Compound & Case & Method & Remark & Ga 2p3/2 core ionization energy (relative to the vacuum level of the surface with no adsorbate, calibrated using one experimental peak) [eV] \\
\hline
bare β-Ga$_2$O$_3$ (010) surface & surface Ga atom (bonded to 3 O, and to F of the adsorbate; 0.1 Å below the adsorbate-free surface's top heavy atom; one of 2 alike) beside reacted WF6 (split into F5W (on Ga and O) and F (on Ga)), adsorbate coverage of 0.73 per nm² & r2SCAN ΔSCF on r2SCAN+rVV10 geometries & its lab check passed, but had no case like this; the surface is metastable, as it has a lower form; its calibration, in a metal, may not carry over; other products may be lower & 1123.20 \\
clean In$_{0.5}$Ga$_{0.5}$As(110) slab & surface Ga atom (bonded to 3 As, and to C of the adsorbate; 0.2 Å below the adsorbate-free surface's top heavy atom) beside reacted GaMe3 (split into C2H6Ga (on As) and CH3 (on Ga)), adsorbate coverage of 0.69 per nm² & r2SCAN ΔSCF on r2SCAN+rVV10 geometries & its lab check passed, but had no case like this; the alloy is an ordered stand-in; its calibration, in a metal, may not carry over; other products may be lower & 1121.37 \\
clean GaN(10$\bar{1}$0) slab & surface Ga atom (bonded to 3 N, and to O of the adsorbate; 0.1 Å below the adsorbate-free surface's top heavy atom) beside intact adsorbed Mo(CO)6, adsorbate coverage of 1.01 per nm² & HSE06 ΔSCF on r2SCAN+rVV10 geometries & its lab check passed, but had no case like this; its calibration, in a metal, may not carry over & 1122.00 \\
clean GaAs(110) slab & surface Ga atom (bonded to 2 As, and to O of the adsorbate; 0.6 Å below the adsorbate-free surface's top heavy atom) beside adsorbed atomic O, adsorbate coverage of 0.74 per nm² & HSE06 ΔSCF on r2SCAN+rVV10 geometries & its lab check passed, but had no case like this; its calibration, in a metal, may not carry over; a bond of the surface opens & 1122.16 \\